Simulation summary

Calculations on V2Pd3Pt3 in Pmmm with SevenNet-0 (machine-learned potential) yield a lowest optical phonon frequency at Γ (imaginary shown as negative) of 62.68 cm^-1.
With PET-OMat-S (machine-learned potential), we obtain for trigonal Hf3RuCo2 in P-3m1 a lowest optical phonon frequency at Γ (imaginary shown as negative) of 69.31 cm^-1.